DFT results

formula	symmetry	system	functional	remark	result	lab value
orthorhombic WMoGe₂Si₂	Amm2, No. 38	+3% biaxial strain in the (001) plane	r2SCAN	doubtful	density of states within about 0.2 eV of the Fermi level 0.095 states/eV per atom	-
rhombohedral Ta₂Nb₂MoC₅	R-3m, No. 166	-	PBE	-	energy of formation -0.49 eV/atom	-
NiAs-type MgSe	P6₃/mmc, No. 194	-	rSCAN	-	energy relative to the rocksalt structure 10.20 meV/atom	-
InGaAs2	Aem2	-1.5% uniaxial strain along [001]	revPBE	-	volume 27.7 Å³/atom	-
cubic CsRbPtCl₆	F-43m, No. 216	at 8 GPa	r2SCAN	-	lowest optical phonon at the zone centre (negative if imaginary) 77.27 cm⁻¹	-
CuInCr2Se6	R3	-	PBEsol	-	energy of formation -0.35 eV/atom	-
Sn₂SeS₃	-	free-standing 2D crystal, +3% biaxial strain in its plane	HSE06@PBE	-	calculated band gap 2.00 eV	-
tetragonal HfZrSe₄	P-4m2, No. 115	at 3 GPa	PET-OMAD-S (machine-learned potential)	without LO-TO splitting	top optical phonon 243 cm-1	-
rhombohedral Zn₆S₄TeSe	R3, No. 146	-	PBEsol	-	energy of formation -0.70 eV/atom	-
trigonal Cd₂SeTe	P3m1, No. 156	+3% biaxial strain in the (0001) plane, other dimensions held	PBE	-	lowest optical phonon at the zone centre (negative if imaginary) 31.72 cm⁻¹	-
orthorhombic Sn₃SiO₈	Cmmm, No. 65	-	LDA	-	calculated smallest direct gap 0.879 eV	-
tetragonal MgZn₃P₂S	P4/mmm, No. 123	-	PBE	-	energy of formation -0.13 eV/atom	-
trigonal TiO₂	P3₂21, No. 154	-	LDA	-	energy of formation -3.23 eV/atom	TiO2 (tetragonal (γ)): formation enthalpy = -944 kJ/mol (298 K)
rhombohedral YInN₂	R-3m, No. 166	on the lattice of ScInN2	PBEsol	-	mean electron mass 0.53 m_e	-
orthorhombic Cd₃ZnTe₂Se₂	Cmm2, No. 35	+1.5% uniaxial strain along [010]	PBEsol	-	hole mass (harmonic mean over directions) 0.148 m_e	-
trigonal TiTaTe₄	P-3m1, No. 164	-	rev-vdW-DF2	-	density of states within about 0.2 eV of the Fermi level 0.620 states/eV per atom	-